Computed values

crystal	symmetry	system	theory	mean Zr 3d5/2 core-level shift due to screening [eV]
ZrVSi	P4/nmm	element: Zr	r2SCAN meta-GGA	0.22